Nb4O5I10 (C2)
functional: HSE06+D3
theoretical lowest direct bandgap: 1.45 eV
theoretical band gap including spin-orbit coupling: 1.34 eV
volumetric mass density: 5.21 g cm⁻³
E_compound − E_competing phases: 32 meV per atom

Cs2NaSbBr6 (Fm-3m)
functional: HSEsol
theoretical lowest direct bandgap: 3.35 eV
volumetric mass density: 4.14 g cm⁻³
E_compound − E_competing phases: 17 meV per atom

cubic perovskite rubidium calcium fluoride
functional: HSE06 hybrid DFT
theoretical lowest direct bandgap: 8.71 eV
volumetric mass density: 3.37 g cm⁻³
E_compound − E_competing phases: -18 meV per atom
experiment: band gap = 10.9 eV, density = 3.429 g/cm³ (cubic perovskite, 298 K, X-ray density)

copper manganese arsenide (Pnma)
functional: r2SCAN meta-GGA
theoretical lowest direct bandgap: 0.15 eV